Compound  Symmetry  Theory  Enthalpy of formation [eV per atom]
CsZnBrCl3  P1, #1  r2SCAN  -1.46